Calculated properties

| Formula | Symmetry | Method | Result |
|---|---|---|---|
| A15 Nb3Al | Pm-3n | LDA | G-modulus 38 GPa; Young's modulus 106 GPa |
| rhombohedral HgGa4Sb4Te | R3m, #160 | r2SCAN+rVV10 | crystal density 6.15 g/cm³; ΔE vs. competing phases 15 meV/atom; E_coh per atom 2.85 eV/atom |
| Ge5Te6 | C2/m | r2SCAN | atomic volume 31 Å³/atom |
| hexagonal SrCuAs | P6_3/mmc, #194 | derived from AMSET without the carriers' screening of phonons (r2SCAN's bands fitted to HSE06's, with spin-orbit coupling), and from the phonons' Boltzmann equation (r2SCAN) | ZT_max (p-type, T = 300 K, calculated κph) 0.0387 |
| Rb2TeS4 | P21/c | HSE06 | atomic volume 36 Å³/atom |
| Sr3CaO4 | Pm-3m | r2SCAN | high-frequency dielectric constant ε∞ 3.53; lowest optical phonon frequency at Γ 88 cm^-1; wavenumber of the highest vibrational mode at the Brillouin zone center with TO–LO splitting 495 cm^-1 |
| wurtz-stannite Cu2MgSiS4 | - | r2SCAN+rVV10, Reuss's bound at 300 K | r2SCAN+rVV10 bulk modulus (Reuss average) at 300 K 79.5 GPa |
| orthorhombic Hg2ZnTe3(100) slab | Imm2, #44 | r2SCAN+rVV10 | specific surface energy 0.3 J/m² |